| compound | space group | system | method | result |
|---|---|---|---|---|
| Al2O3 | R-3 | neutral Al vacancy (site 1 of 3), 40-atom cell | DFT (r2SCAN) | total spin moment ms of the cell 3 μB; largest on-site spin moment 0.320 μB |
| B1 C1 Re4 Si2 Y2 | #12 | - | r2SCAN+rVV10 | DOS within ~0.4 eV of EF 0.440 states/eV per atom |
| Sc2InGaN4 | P21/m | - | hybrid DFT (HSE06) | computed E_gap 2.60 eV |
| C2 Mg1 Y2 | #187 | indium on the magnesium site (InMg), 1 out of 7 | DFT (PBEsol) | lattice parameter a 3.737 angstrom; c lattice constant 7.423 angstrom; mean distance between the dopant and its 3 nearest neighbours 2.204 angstrom; relative change in mean atomic volume 0.353 % |